Q: What does r2SCAN on r2SCAN+rVV10 geometries give for a C atom (bonded to 3 H and N; one of 2 alike) of intact adsorbed SiMe3(NMe2) on clean (0001) surface of cobalt (surface concentration Γ = 1.19 nm⁻²)?
A: The Bader atomic charge q(C) in the electronic ground state is 0.25 e, the Q_Bader of C (final state, incl. core-hole charge) is -0.81 e and the extra electrons in the adsorbate's Bader volumes with the core hole relative to the ground state (overestimate of charge transfer) is 0.40.

Task: estimate the r2SCAN on r2SCAN+rVV10 geometries result for a C atom (in C3H9AlNO; bonded to H, O and 2 C) of the adsorbed product of the step O-AlMe(OiPr)* + NH3 → O-Al(NH2)(OiPr)* + CH4 (earlier: AlMe2(OiPr) monomer binds at O-H and loses Me as CH4) on (101) face of alpha-cristobalite SiO2 carrying 4.9 hydroxyls per square nanometre as single silanols (surface concentration Γ = 0.61 nm⁻²) (remark: the product may have lower forms).
Answer: Bader atomic charge q(C) in the electronic ground state 0.58 e, Q_Bader of C (final state, incl. core-hole charge) -0.54 e and extra electrons in the adsorbate's Bader volumes with the core hole relative to the ground state (overestimate of charge transfer) 0.08

Task: estimate the r2SCAN on r2SCAN+rVV10 geometries result for a C atom (in CH3; bonded to 3 H, and to Ir of the surface) of reacted ZnMe2 (split into CH3Zn (on Ir) and CH3 (on Ir)) on Ir(111), with a quarter layer of O in fcc hollows (2×2) (coverage 0.98 per nm²) (remark: other products may be lower).
Answer: Bader atomic charge q(C) in the electronic ground state -0.18 e, Q_Bader of C (final state, incl. core-hole charge) -1.10 e and extra electrons in the adsorbate's Bader volumes with the core hole relative to the ground state (overestimate of charge transfer) 0.72

Q: What does r2SCAN on r2SCAN+rVV10 geometries give for a C atom (bonded to H and 2 C) of intact adsorbed hexafluoroacetylacetone (enol) on clean, dimerized Si0.5Ge0.5(100) with p(2x2) dimer buckling (surface concentration Γ = 0.82 nm⁻²) (remark: one random arrangement of the alloy)?
A: The Bader atomic charge q(C) in the electronic ground state is -0.06 e.

Q: What does r2SCAN on r2SCAN+rVV10 geometries give for a C atom (in C9H24HfN3; bonded to 2 H, N and C; one of 3 alike) of the adsorbed product of the step Si-H* + Hf(NEtMe)4 → Si-Hf(NEtMe)3* + HNEtMe on hydrogen-passivated Si(100)-2×1 surface with a single H on every dimer atom (surface concentration Γ = 0.85 nm⁻²) (remark: the product may have lower forms)?
A: The Bader atomic charge q(C) in the electronic ground state is 0.47 e, the Q_Bader of C (final state, incl. core-hole charge) is -0.72 e, the extra electrons in the adsorbate's Bader volumes with the core hole relative to the ground state (overestimate of charge transfer) is 0.16 and the highest minus lowest initial-state C 1s core-level shift (CLS) among like atoms is 0.14 eV.

Task: estimate the r2SCAN on r2SCAN+rVV10 geometries result for a C atom (bonded to 3 H and Al, and to Ti of the surface) of intact adsorbed AlMe2Cl on pristine C54 TiSi2(001) (surface concentration Γ = 0.64 nm⁻²) (remark: the thin slab distorts; the surface is metastable, as it has a lower form; at best metastable, as a reacted form is lower).
Answer: Bader atomic charge q(C) in the electronic ground state -0.76 e, Q_Bader of C (final state, incl. core-hole charge) -1.41 e and extra electrons in the adsorbate's Bader volumes with the core hole relative to the ground state (overestimate of charge transfer) 0.43

Task: estimate the r2SCAN on r2SCAN+rVV10 geometries result for a C atom (in C3H9Si; bonded to 3 H and Si; one of 3 alike) of the adsorbed product of the step O-H* + SiMe3(NMe2) → O-SiMe3* + HNMe2 on hydroxylated h-La2O3(0001) with 10.0 OH nm⁻² (surface concentration Γ = 0.83 nm⁻²) (remark: one of several forms of this termination; the surface is metastable, as it has a lower form; the product may have lower forms).
Answer: Bader atomic charge q(C) in the electronic ground state -0.72 e and highest minus lowest initial-state C 1s core-level shift (CLS) among like atoms 0.24 eV

Q: What does r2SCAN on r2SCAN+rVV10 geometries give for a C atom (bonded to 2 H and 2 C; one of 2 alike) of intact adsorbed BuNH2 on amorphous HfO2 with 6.7 OH per nm² (coverage 0.84 per nm²) (remark: one small patch, and a learned potential made the glass)?
A: The Bader atomic charge q(C) in the electronic ground state is 0.07 e, the Q_Bader of C (final state, incl. core-hole charge) is -1.07 e and the extra electrons in the adsorbate's Bader volumes with the core hole relative to the ground state (overestimate of charge transfer) is 0.09.

Q: What does r2SCAN on r2SCAN+rVV10 geometries give for a C atom (in C4H4S; bonded to H and 2 C, and to Al and Ru of the surface) of reacted thiophene (rearranged) on RuAl(110) (clean surface) (surface concentration Γ = 1.00 nm⁻²) (remark: other products may be lower)?
A: The Bader atomic charge q(C) in the electronic ground state is -0.39 e, the Q_Bader of C (final state, incl. core-hole charge) is -1.20 e and the extra electrons in the adsorbate's Bader volumes with the core hole relative to the ground state (overestimate of charge transfer) is 0.86.

Task: estimate the r2SCAN on r2SCAN+rVV10 geometries result for a C atom (in C2H3O2; bonded to 2 O and C) of reacted acetic acid (split into C2H3O2 (on Zr) and H (on O)) on monoclinic ZrO2(-111) hydroxylated to 4.5 bridged OH groups/nm² (surface concentration Γ = 0.75 nm⁻²) (remark: other products may be lower; less sure, as electrons probably drifted into a level that the hole pulls down).
Answer: Q_Bader of C (final state, incl. core-hole charge) 0.47 e and extra electrons in the adsorbate's Bader volumes with the core hole relative to the ground state (overestimate of charge transfer) 0.24

Task: estimate the r2SCAN on r2SCAN+rVV10 geometries result for a C atom (in CO; bonded to O, and to Ru of the surface) of the adsorbed product of the step Ru(dmbd)(CO)3 → Ru(dmbd)(CO)2* + CO* (dmbd = 2,3-dimethylbutadiene) on Ru(0001) surface with a 1/4 ML p(2×2) oxygen adlayer in hcp hollow sites (surface concentration Γ = 0.99 nm⁻²) (remark: the product may have lower forms).
Answer: Bader atomic charge q(C) in the electronic ground state 0.94 e, Q_Bader of C (final state, incl. core-hole charge) 0.26 e and extra electrons in the adsorbate's Bader volumes with the core hole relative to the ground state (overestimate of charge transfer) 1.11

Q: What does r2SCAN on r2SCAN+rVV10 geometries give for a C atom (in C4H9S; bonded to 2 H, C and S) of reacted BuSH (split into C4H9S (on Mo) and H (on Mo)) on Mo(110)-(2×1)-O (θ = 1/2, 3-fold hollow sites) (surface concentration Γ = 0.89 nm⁻²) (remark: other products may be lower)?
A: The Bader atomic charge q(C) in the electronic ground state is -0.10 e, the Q_Bader of C (final state, incl. core-hole charge) is -1.06 e and the extra electrons in the adsorbate's Bader volumes with the core hole relative to the ground state (overestimate of charge transfer) is 0.68.